{"formula": "hydrolytic cleavage of the molybdenum–oxygen bond of the MoO₃ model compound MoO₂(OH)-OMoO₂OH by H2O in an aqueous medium", "case": "hydrolysis pathway, in pure water, 6 extra water molecules treated explicitly", "xc": "ωB97M-V/C-PCM//B3LYP-D4", "remark": "this method missed its lab check; includes the metal's uptake of water; the metal may hold too few waters; forms with a further bridge, which can be much lower, were left out", "ΔG of the reactant complex vs. separated reactants (25 °C) [kJ/mol]": -37.4, "relative Gibbs free energy of the Mo–O cleavage TS at 25 °C (separated reactants = 0) [kJ/mol]": -5.7, "free energy of the product complex with respect to the isolated reactants at 25 °C [kJ/mol]": -14.2}
{"formula": "rutile GeO2", "sg": "P42/mnm", "case": "Pd on Ge's site", "xc": "G0W0 from r²SCAN + r²SCAN relaxation energies", "remark": "less sure for a partly filled d or f shell; the host's gap may be too narrow; not converged with the cell's size; not checked against measurements", "(0/−1) thermodynamic transition level above the valence band edge [eV]": 3.40}
{"formula": "SnSiSeTe in SnS-type monolayer form, Si and Te up, Sn and Se down", "case": "in a form that is relaxed from a start with the two planes slid opposite ways, and the metals close together between the chalcogens, on the polar form's lattice", "xc": "DFT (PBEsol)", "remark": "not checked against measurements; the gap closes, so it's sensitive to the k-mesh", "ΔE vs. the polar structure [meV per 4-atom cell]": -44.28}
{"formula": "acid hydrolysis of the Ge–H bond in GeH₃-H by aqueous H₃O⁺", "case": "3 more waters included explicitly, 1 mol dm⁻³ etchant, proceeds directly with no adduct", "xc": "LC-ωPBE-D3(BJ)/SMD//B3LYP-D4", "remark": "this method missed its lab check", "ΔG of the reactant complex vs. separated reactants (25 °C) [kJ/mol]": 31.1, "ΔG‡ vs. separated reactants (Ge–O formation, Ge–H cleavage, 2 H transfers, 25 °C) [kJ/mol]": 150.4, "free energy of the product complex with respect to the isolated reactants at 25 °C [kJ/mol]": 29.7}
{"formula": "corundum (aluminium oxide)", "case": "Mg dopant on an Al site adjacent to a Ga dopant on an Al site, charge 0, spin 1/2, about C1 symmetry, nucleus: Ga with 5 O at 1.84 to 2.08 Å, part of the defect, 2.33 Å from the atom with the most spin", "xc": "DD-PBE0 on HSE06 geometries", "⁶⁹Ga quadrupole coupling constant [MHz]": 26.8, "atomic spin population (Voronoi partitioning) [electrons]": 0.000}
{"formula": "cubic ScAl", "sg": "#221", "case": "Hf impurity, chemical potentials bounded by the elemental phases or spontaneous vacancy formation, competing compounds not considered", "xc": "RPBE on r²SCAN geometries", "remark": "the same calculation in r2SCAN missed its lab check; this route is in doubt", "equilibrium activation energy for diffusion by the Sc vacancy mechanism, relative to its most stable site (Sc-rich limit) [eV]": 3.04, "equilibrium activation energy Q for diffusion via Sc vacancies in the Al-rich limit, measured from its lowest-energy site [eV]": 1.60}
{"formula": "amorphous Ga2O3", "case": "Ga atom (bonded to 4 O and 1 H; to 5 O without the defect; 1.81 Å from the defect) at an O vacancy holding one H (charge +1; as H on metal; the missing O was bonded to 3 Ga; nearest metals Ga at 1.7 Å, Ga at 1.9 Å, Ga at 2.3 Å, Ga at 3.0 Å and Ga at 3.7 Å)", "xc": "LAK on r²SCAN geometries", "remark": "such values missed their lab check; a learned potential made the glass", "C_Q (e²qQ/h) of ⁷¹Ga [MHz]": -15.2}
{"formula": "a-InGaZnO (In:Ga:Zn = 1:1:2)", "case": "Zn atom (bonded to 4 O; 2.24 Å from the defect) at an O vacancy (charge +2; the missing O was bonded to 4 Zn; nearest metals Zn at 1.9 Å, Zn at 2.2 Å, Zn at 2.4 Å, Zn at 2.7 Å and Zn at 2.9 Å)", "xc": "LAK on r²SCAN geometries", "remark": "such values missed their lab check; a learned potential made the glass", "⁶⁷Zn quadrupole coupling constant (C_Q) [MHz]": 28.5}
{"formula": "polar orthorhombic HfO₂ (space group 29) with cation-site Y at 6.25% and compensating O vacancies on 1.56% of the O sublattice", "case": "(111) film, -1% biaxial strain, Hf₃₀Y₂O₆₃ SQS cell, homogeneous polarization switching with polar and spacer layers interchanged", "xc": "r²SCAN+rVV10", "cell volume per cation at the saddle point [Å³]": 33.16, "computed band gap Eg (at the transition state) [eV]": 4.24}
{"formula": "adsorbate-free Rh(111)", "case": "band of the bend of CH bonded to two C and Co (the 2nd highest in wavenumber of 6 such; one mode per cell) at the reacting site after the step CoCp(CO)2 → Co(C5H5)(CO)* + CO*, simulation cell of 1.0 nm²", "xc": "r²SCAN+rVV10", "remark": "not checked against measurements; the product may have lower forms", "IIR per cell (E ⊥ surface) [km/mol]": 0.0}
{"formula": "beta-trisilicon tetranitride", "case": "N monovacancy adjacent to a C dopant on a Si site, nitrogen site having 3 silicon neighbours, mean distance 1.74 Å, excess of spin-up over spin-down worth 0 μB at charge -1 and 1 μB at charge -2, charge -1 relaxed to a metastable form", "xc": "r2SCAN meta-GGA", "remark": "such values missed their lab check", "Franck–Condon relaxation energy in charge state -1 after a vertical transition from charge state -2 [eV]": 0.80, "Huang–Rhys factor for lattice relaxation after the charge-state change -2 → -1, evaluated in charge state -1": 9.8, "energy of the effective phonon mode at charge -1, 1D configuration coordinate for the -1/-2 transition [meV]": 73, "Franck–Condon relaxation energy in charge state -2 after a vertical transition from charge state -1 [eV]": 0.82, "Huang–Rhys factor for lattice relaxation after the charge-state change -1 → -2, evaluated in charge state -2": 10, "energy of the effective phonon mode at charge -2, 1D configuration coordinate for the -1/-2 transition [meV]": 74}
{"formula": "(101)-oriented alpha-cristobalite SiO₂ with 4.9 Q3 Si-OH surface sites per nm²", "case": "band of the symmetric Si-C stretch of CH3 bonded to Si (mixed with the symmetric Si-O stretch of O bonded to two Si; one mode per cell) at the reacting site before the step O-SiMe3* + WF6 → O-WF5* + SiMe3F (earlier: SiMe3(NMe2) binds at O-H and loses NMe2 as HNMe2), simulation cell of 1.6 nm²", "xc": "r²SCAN+rVV10", "remark": "not checked against measurements; less sure, as it couples to atoms that were held", "IIR per cell (E ⊥ surface) [km/mol]": 5.8}
{"formula": "cassiterite (tin(IV) oxide)", "case": "N dopant on an O site adjacent to an In dopant on a Sn site, charge +3, spin 1/2, about C1 symmetry, nucleus: Sn with 6 O at 2.00 to 2.24 Å, 3.16 Å from the atom with the most spin", "xc": "PBEsol on HSE06 geometries", "atomic spin population (Voronoi partitioning) [electrons]": 0.015}
{"formula": "a-InGaZnO (In:Ga:Zn = 2:1:2)", "case": "H atom (of a hydroxyl; nearest O at 0.998 and 1.61 Å; its O has Zn at 2.07 Å (which has 4 O), In at 2.13 Å (6 O), In at 2.19 Å (5 O)) at interstitial H (charge +1; as a hydroxyl; nearest metals Zn at 2.4 Å, Zn at 2.4 Å, In at 2.5 Å, In at 2.6 Å and Ga at 2.7 Å)", "xc": "LAK on r²SCAN geometries", "remark": "such values missed their lab check, which had only other elements; a learned potential made the glass", "²H quadrupole coupling constant C_Q [MHz]": 0.188, "quadrupolar asymmetry parameter ηQ": 0.05}
{"formula": "six-coordinate site of α-AlF₃(01-12)", "case": "reaction Al(SCH3)2* + F* + CH3SH(g) → Al(SCH3)3* + HF(g) at a top Al atom (originally bonded to 6 F), cell area 1.92 nm²", "xc": "ωB97M-V//r²SCAN+rVV10", "remark": "not checked against measurements; a state may be metastable", "ΔE of ligand uptake [eV]": 1.93}
{"formula": "SiH₃CH₃* → CH₃* + SiH₃* on tetragonal MoSi₂(112) (Si-terminated) with 4.0 N(CH₃)₂/nm² preadsorbed", "case": "A = 1.24 nm²", "xc": "RPBE//rev-vdW-DF2", "remark": "an adsorbed state may be short-lived; the barrier may be too low, as DFT didn't follow the whole path", "ETS − E(separately adsorbed products) [eV]": 1.65}